DFT results

Formula & Case & Functional & Remark & IAO partial charge on As in the ground state [e] \\
\hline
Al₂O₃ on the As-terminated In₀.₅Ga₀.₅As(001) surface & As atom (bonded to 2 Ga at 2.40 to 2.50 Å and 2 In at 2.64 to 2.72 Å; 3.2 Å from the defect's centre; 4.0 Å into the In0.5Ga0.5As from the interface) at O on As's site with added H (charge +2; 3.0 Å into the In0.5Ga0.5As from the interface) in a stack & hybrid DFT (HSE06) & one small model of the interface; the alloy is an ordered stand-in & -0.21 \\